{"formula": "the reaction CH4* → CH3* + H* on Si-terminated IrSi(011) (axes b < a < c)", "xc": "optB88-vdW//rev-vdW-DF2", "remark": "not checked against measurements", "ΔE of reaction with adsorbates at infinite separation [eV]": -0.34}
{"formula": "clean (100) surface of TiN", "case": "reaction [C4H7O]* + MoCl5 → Cl* + [C4H7O]MoCl4* at a full inhibitor layer of butanal (bound by butanal → C4H7O* + ½ H2; 5.6 per nm²), less one molecule per cell,, 1.78 nm² periodic slab model", "xc": "optB88-vdW//r2SCAN+rVV10", "remark": "not checked against measurements; in the adsorbed product the ligand only bridges to the surface; other bonds change too", "reaction energy before product desorption, relative to the separated reactants [eV]": -3.09}